Calculations on neutral Sc on the Fe site in tetragonal AuFeSc2 (space group P4/mmm, no. 123) (32-atom cell, from the pure elements) with r2SCAN+rVV10 yield a formation energy E_f of 0.9 eV.
With DFT-PBEsol, we obtain for a neutral missing Si atom (site 6 of 6) in monoclinic SnGe3Si6 (space group Cm, no. 8) (30-atom cell, from the pure elements) (remark: doubtful) a formation energy E_f of 2.5 eV.
Calculations on neutral Te on the S site (site 5 of 5) in trigonal W2Nb2S5Te3 (space group P3m1, no. 156) (36-atom cell, from the pure elements) with rVV10 yield a formation energy E_f of 1.1 eV.
With PET-MAD-S 1.6+D3(BJ) (machine-learned potential), we obtain for neutral Se on the Te site (site 1 of 2) in monoclinic Hf5S5Se3Te2 (space group Cm, no. 8) (30-atom cell, from the pure elements) a formation energy E_f of -0.9 eV.
Calculations on a neutral missing Sr atom in orthorhombic CuCaSrGe2Si (space group Fmmm, no. 69) (24-atom cell, from the pure elements) with DFT-HSE06 (remark: doubtful: it includes the strain energy of another functional's geometry) yield a formation energy E_f of 3.5 eV.
Calculations on a neutral N interstitial in Ti3Mo2Al (space group P4/mmm) (24-atom cell, from the pure elements) with PET-MAD-S 1.6 (machine-learned potential) yield a formation energy E_f of -1.8 eV.
With DFT-PBEsol, we obtain for a neutral Pt interstitial in PdPtGe (space group P63mc) (36-atom cell, from the pure elements) a formation energy E_f of 2.2 eV.
Calculations on neutral P on the As site (site 2 of 2) in tetragonal Ga4PAs3 (space group P-4m2, no. 115) (32-atom cell, from the pure elements) with DFT-r2SCAN yield a formation energy E_f of -0.1 eV.